Q: What does CHGNet 0.3.0 (machine-learned potential) give for FeNbO2Se2 (Cmmm) (remark: not the ground state)?
A: The volume per atom is 16.4 A^3/atom.

Q: What does PBEsol give for Ta3V3N4 (P4mm)?
A: The density ρ is 11.64 g cm⁻³, the mean nearest-neighbor separation is 2.075 Å, the a is 3.000 Å, the cell length c is 11.91 Å and the mean radius of the first coordination shell around the vanadium site is 2.096 Å.

Q: What does GFN1-xTB (tight binding) give for ordered In0.25Al0.75P (R3m) (ε_biax = +0.75% in the (10-10) plane)?
A: The strain energy is 1.003 meV per atom and the ⟨σ∥⟩ (tension positive) is 0.941 GPa.

Q: What does WC give for Sc3InGa2N6 (C2/c) (remark: doubtful: it includes the strain energy of another functional's geometry)?
A: The energy relative to the C2 ordering is -6.931 meV per atom.

Q: What does r2SCAN give for SnSi3CGe3 (Pm) (ε_biax = +2% in the (001) plane)?
A: The calculated energy gap is 0.00 eV.

Task: estimate the SCAN result for ZrCu2Hg (Fm-3m).
Answer: volume per atom 15.7 A^3/atom

Task: estimate the PBEsol result for Hf2Ti3NbN6 (C2/m) ((001) biaxial strain, ε∥ = +2%, ε⊥ = 0).
Answer: mean density of states in a window of roughly ±0.4 eV centred on EF 0.429 states/eV per atom, strain energy 17.31 meV per atom and ⟨σ∥⟩ (tension positive) 13.10 GPa

Experimentally, Fe (α, Im-3m) has a bulk modulus of 170 GPa.
Task: estimate the MACE-MPA-0 (machine-learned potential) result for iron (Fm-3m).
Answer: bulk modulus B0 64 GPa

Task: estimate the PET-OMat-S (machine-learned potential) result for CrTiNbN3 (P-3m1).
Answer: volume per atom 9.8 A^3/atom

Task: estimate the HSE06@PBE result for antifluorite potassium hexachloroplatinate.
Answer: calculated minimum direct band gap 3.144 eV

Task: estimate the PBE result for In2CS (P3m1) (remark: without LO-TO splitting).
Answer: highest phonon wavenumber at q = 0 (without LO–TO splitting) 513 1/cm

Task: estimate the PBE result for sodium thioarsenate (P-421c) (cell parameters taken from Na3AsSe4).
Answer: calculated energy gap 1.68 eV

Q: What does PET-MAD-S 1.6 (machine-learned potential) give for YScGaN3 (P3m1) (+1% uniaxial strain along [11-20])?
A: The volume per atom is 11.8 A^3/atom.

Task: estimate the r2SCAN result for BaAl2ZrO6 (P4/mmm).
Answer: electron effective mass 0.65 mₑ

Task: estimate the MACE-MPA-0 (machine-learned potential) result for Au3TaS2Te2 (Cmm2) (ε_biax = -1.6% in the (010) plane).
Answer: volume per atom 27.9 A^3/atom

Q: What does PBEsol give for a 2D sheet of vanadium ditelluride?
A: The spin polarization near the Fermi level is -23.60 %.

In the lab, Mo3Ge (Pm-3n) shows a density of 9.97 g/cm³ (β-W type, X-ray density) and a = 4.93 Å (cubic).
Q: What does r2SCAN give for A15 Mo3Ge (Pm-3n)?
A: The density ρ is 9.928 g cm⁻³, the mean nearest-neighbor separation is 2.543 Å, the a is 4.940 Å and the avg. NN distance at the Ge site (12 neighbors) is 2.762 Å.

Task: estimate the SevenNet-0 (machine-learned potential) result for ZnSnO2 (Pm) (ε_biax = +1.5% in the (001) plane).
Answer: volume per atom 16.0 A^3/atom

Task: estimate the MACE-MPA-0+D3(BJ) (machine-learned potential) result for ordered W0.5Mo0.5S1.75Se0.25 (Pm).
Answer: ΔHf -0.93 eV per atom

Task: estimate the PBEsol result for LuYPCl (R3m).
Answer: calculated energy gap 0.00 eV

Task: estimate the PBE result for SnSi3C2Ge2 (P3m1).
Answer: a 3.182 Å, cell length c 14.78 Å, density ρ 4.771 g cm⁻³ and mean nearest-neighbor separation 2.185 Å

Q: What does revPBE+D3(BJ) give for Al4S3Se3 (P2/m)?
A: The calculated energy gap is 0.63 eV.

Q: What does PBEsol give for BaSr2Zr3O9 (P-3m1)?
A: The electron effective mass is 0.49 mₑ.

Q: What does optB86b-vdW give for Li6CO (P-6m2)?
A: The mean density of states in a window of roughly ±0.2 eV centred on EF is 0.110 states/eV per atom.

Q: What does MS2 give for hexagonal copper(II) selenide (uniaxial strain ∥ [0001]: +2.4%, transverse dimensions constant)?
A: The mean density of states in a window of roughly ±0.4 eV centred on EF is 0.333 states/eV per atom.

Q: What does PBE give for Li2PbSn (P4/mmm) (-1.5% axial strain in the [110] direction) (remark: doubtful: the k-mesh, or the interpolation on it, may be too coarse)?
A: The mean density of states in a window of roughly ±0.2 eV centred on EF is 0.397 states/eV per atom and the Fermi-surface average of vF is 9.784 10⁵ m/s.

Q: What does MACE-MPA-0 (machine-learned potential) give for HfNbTi2O8 (Pmmm) (ε_biax = -1.2% in the (001) plane)?
A: The volume per atom is 11.5 A^3/atom.

Q: What does LDA give for ZrIr4Zn (F-43m) (4.5 GPa)?
A: The mean density of states in a window of roughly ±0.2 eV centred on EF is 0.776 states/eV per atom.

Task: estimate the PBEsol result for VZr2Se6 (P-3m1).
Answer: mean density of states in a window of roughly ±0.2 eV centred on EF 0.356 states/eV per atom, spin polarization near the Fermi level 57.22 % and maximum spin magnetic moment on a single atom 1.251 μB

Q: What does rVV10 give for LuSnPBr (R3m)?
A: The ΔHf is -0.93 eV per atom.

Task: estimate the WC result for indium nitride (P-6m2) (remark: doubtful: it includes the strain energy of another functional's geometry).
Answer: E − EWZ 540.3 meV per atom

Q: What does PBEsol give for TiMo3N4 (C2/m)?
A: The density ρ is 8.391 g cm⁻³, the mean nearest-neighbor separation is 2.132 Å, the a is 12.19 Å, the cell parameter along the b axis is 2.834 Å, the cell length c is 4.894 Å and the conventional-cell β is 113.5 °.